Computed values

hydroxylated monoclinic ZrO₂(001) surface (7.5 bridging OH/nm²), C atom (in C7H12HfNO; bonded to H, 2 C and Hf; one of 5 alike) of the adsorbed product of the step O-Hf(C5H5)(NMe2)2* + H2O → O-Hf(C5H5)(NMe2)(OH)* + HNMe2 (earlier: HfCp(NMe2)3 binds at O-H and loses NMe2 as HNMe2), coverage 0.93 per nm² by PBEsol ΔSCF on r2SCAN+rVV10 geometries (remark: not checked against measurements; the product may have lower forms) → C 1s ΔBE relative to C bound to H, 2 C and Hf in gaseous CpHf[N(CH3)2]3 -0.29 eV
non-crystalline In–Ga–Zn oxide with [In]:[Ga]:[Zn] = 1:3:2, O atom (bonded to 2 In and 1 Ga; 2.58 Å from the defect) at an O vacancy holding one H (charge -1; as H on metal; the missing O was bonded to 2 Ga and 1 Zn; nearest metals Ga at 1.6 Å, Zn at 1.7 Å, Ga at 1.9 Å, Ga at 2.9 Å and Zn at 3.4 Å) by r²SCAN (remark: such values missed their lab check; a learned potential made the glass; it may ionize in a larger cell; metals trap two of the electrons, and in HSE06 such forms are almost never as stable as charge +1) → oxygen-17 quadrupolar coupling C_Q 4.19 MHz, quadrupolar asymmetry parameter η_Q 0.85
non-crystalline In–Ga–Zn oxide with [In]:[Ga]:[Zn] = 1:2:1, Ga atom (bonded to 5 O; 3.85 Å from the defect) at an O vacancy holding one H (charge +1; as H on metal; the missing O was bonded to 1 In and 2 Ga; nearest metals Ga at 1.8 Å, Ga at 2.2 Å, In at 3.3 Å, In at 3.4 Å and Ga at 3.5 Å) by r²SCAN (remark: not checked against measurements; a learned potential made the glass; without the cell's charged background, about 0.2 eV higher per unit of positive charge; with the core hole its sign may differ) → Ga 1s binding energy shift in the initial-state approximation, relative to the Ga mean in the pristine film -0.20 eV, initial-state gallium 1s core-electron binding energy minus that of the same atom without the defect 0.28 eV
Si, tellurium–nitrogen defect pair (Te_Si–Nᵢ), in its lowest form at each charge by HSE → relaxation volume in charge state +1 with the Fermi level at the valence band maximum 21.7 Å3, relaxation volume for q = +1, E_F at the CBM 18.9 Å3, lowest (most negative or least positive) strain derivative of the formation energy among defect orientations, (001) biaxial tension, charge state +1, Fermi level at the valence band maximum -195 meV/%, max. slope of formation energy vs. (001) biaxial tensile strain across orientational variants of the defect, q = +1, E_F = VBM -111 meV/%, strain sensitivity of the defect formation energy under [110] uniaxial tensile stress, signed minimum over orientations (q = +1, Fermi level at VBM) -145 meV/%, max. dE_f/dε over orientations (uniaxial stress ∥ [110], tensile ε > 0, q = +1, E_F = E_VBM) -20 meV/%